Calculated properties

According to r2SCAN+rVV10, HfGeO4 (001) (I41/a) on top of BaS3 (001) (P-421m) has a work of separation (WoS) of 0.51 J m-2, a d_min (film–substrate) of 2.59 Å and an interface dipole Δ of 0.02 eV.